| Formula | Case | Functional | Remark | ¹¹⁵In nuclear quadrupole coupling constant (C_Q) [MHz] | Quadrupolar asymmetry parameter ηQ |
|---|---|---|---|---|---|
| low-density amorphous InGaZnO4 (5.53 g/cm³) | In atom (bonded to 6 O at 2.06 to 2.26 Å), defect-free, quenched sample 3 | r2SCAN | such values missed their lab check, which had only other elements; a learned potential made the glass | 171 | 0.29 |